formula  symmetry  case  functional  result
Pb3Sn2SeTe4  R3m  -  PET-OMAD-S (machine-learned potential)  lowest zone-center optical phonon frequency (negative if imaginary) 33.40 1/cm
PdV5  Cmmm  -0.75% [001] uniaxial strain  PBEsol  lowest zone-center optical phonon frequency (negative if imaginary) 139.7 1/cm
In3BP3Sb  P3m1  same cell size and shape as Ga3BP3Sb  PBEsol  lowest zone-center optical phonon frequency (negative if imaginary) -79.37 1/cm
Al5N2As3  R3m  -  PET-OMat-S (machine-learned potential)  lowest zone-center optical phonon frequency (negative if imaginary) 55.04 1/cm
TaAlRu3  Cmcm  -  SevenNet-0 (machine-learned potential)  lowest zone-center optical phonon frequency (negative if imaginary) 22.10 1/cm
YB2  I4/mmm  -  HSE03  lowest zone-center optical phonon frequency (negative if imaginary) 170.3 1/cm
BSe  R-3m  -  r2SCAN+D3(BJ)  lowest zone-center optical phonon frequency (negative if imaginary) 132.6 1/cm; lattice thermal conductivity (κxx + κyy + κzz)/3 at 300 K 77.07 W/m-K; lattice thermal conductivity κ⊥ (normal to c) at 300 K 113.5 W/m-K; phonon thermal conductivity along the c-axis at 300 K 4.284 W/m-K; direction-averaged lattice contribution to the thermal conductivity at 300 K with every element isotopically pure 162.6 W/m-K
ZrPdCuSn  F-43m  -  HSE06  lowest zone-center optical phonon frequency (negative if imaginary) 112.7 1/cm
Al3NPAs  Imm2  5 GPa  PBEsol  lowest zone-center optical phonon frequency (negative if imaginary) 86.50 1/cm; lattice thermal conductivity (κxx + κyy + κzz)/3 at 300 K 19.53 W/m-K; direction-averaged lattice contribution to the thermal conductivity at 300 K with every element isotopically pure 19.54 W/m-K
In5Mg3Ni4  P-43m  -  r2SCAN  lowest zone-center optical phonon frequency (negative if imaginary) 84.59 1/cm
GaCuPdIr  F-43m  +2% isotropic strain within the (001) plane  PBEsol  lowest zone-center optical phonon frequency (negative if imaginary) 133.6 1/cm
PbSnMg2PAs3  P1  -  PBEsol  lowest zone-center optical phonon frequency (negative if imaginary) 51.34 1/cm
RhTiP  P-62m  -  MACE-MPA-0 (machine-learned potential)  lowest zone-center optical phonon frequency (negative if imaginary) 95.54 1/cm
MoIr  P4/mmm  on the lattice of VIr  r2SCAN  lowest zone-center optical phonon frequency (negative if imaginary) 171.7 1/cm
Sc4GeO8  C2/m  -  PBEsol  lowest zone-center optical phonon frequency (negative if imaginary) 102.0 1/cm; average high-frequency dielectric constant 4.442; mean long-wavelength refractive index 2.107
ZnAgGe  F-43m  -  r2SCAN  lowest zone-center optical phonon frequency (negative if imaginary) 113.6 1/cm